First-principles data

Calculations on a Pt₂Mo(001) slab [Immm] (4.1 Å film) with optB88-vdW yield a density of states within about 0.2 eV of the Fermi energy of 1.943 states/eV per atom.
Calculations on a V₂Nb₂CN₃(010) slab [Cm] (4.6 Å film) with DFT (r2SCAN) yield a density of states within about 0.2 eV of the Fermi energy of 0.571 states/eV per atom.